Calculated properties

inverse Heusler CoMn2Si (F-43m) / r2SCAN / E_form: -0.32 eV atom⁻¹
B4OsTm (Pbam) / r2SCAN / E_form: -0.67 eV atom⁻¹
Br3Cl4K3Mn2 (Immm) / r2SCAN+U+rVV10 / E_form: -1.79 eV atom⁻¹
CsLiNpBr6 (P-31c) / r2SCAN+U / E_form: -1.78 eV atom⁻¹